Computed values

## TaBr5 on C2H5-covered, Al-terminated Al3Ta(110) (C2H5 coverage 5.0 nm⁻²), simulation cell of 1.4 nm² in the surface plane
rev-vdW-DF2 results
longest Ta-Br bond length within the adsorbate: 2.49 Å